DFT results

* orthorhombic As2S5 in Fdd2: LDA mh* (harmonic average over directions) 0.621 m_0, shear modulus (VRH average) 8.46 GPa, modulus of elasticity (Hill average) 21.50 GPa, Poisson's ratio (Voigt–Reuss–Hill average) 0.271, polycrystalline longitudinal sound velocity 2.986 km/s [experimental value: As2S5 (amorphous): longitudinal speed of sound 2.22 km/s]
* rhombohedral HgS3SeZn3 in R3m: PBEsol+D3(BJ) mh* (harmonic average over directions) 0.304 m_0